Calculated properties

| Formula | Space group | Method | Result |
|---|---|---|---|
| tetragonal Fe4Zn | No. 87 | r²SCAN | mean Bader basin volume (Fe) 12.0 Å³; mean Bader basin volume (Zn) 12.6 Å³ |
| C10H10ClCrNO3 | P-1 | r2SCAN with spin–orbit coupling | valence spin splitting 0.00 meV; valence spin splitting coefficient α 0.00 eV Å; conduction spin splitting 0.00 meV; conduction spin splitting coefficient α 0.00 eV Å |
| orthorhombic Ge6Hf2Ta | No. 21 | r²SCAN | states at Fermi level with spin-orbit coupling 0.26 per eV per atom |
| monoclinic In2K3O6Pd | No. 12 | r²SCAN | distance to the next valence band of its spin 0.78 eV |